Simulation summary

We ran r2SCAN+rVV10 on STeTi (#156) and found that its crystallographic density D$_{x}$ is 4.80 g/cm³, its E$_{compound}$ − E$_{competing}$ phases is 24 meV per atom, its cohesive energy is 4.66 eV per atom and its electronic density of states at the Fermi level N(E$_{F}$) is 0.31 per eV per atom.
We ran the study of doping limits (r2SCAN, against HSE06's band edges) on CuAlS$_{2}$ (copper aluminum sulfide) (#26) and found that its p-type doping limit above the VBM is -0.34 eV and its n-type pinning energy below the CBM is 1.40 eV.